First-principles data

Within r²SCAN, CoNi6Ga (space group P4/mmm) is found to have a bulk modulus K of 210 GPa.

VCrCo₂Si₂ (space group P2₁/m) was studied in r²SCAN, where its bulk modulus K equals 179 GPa.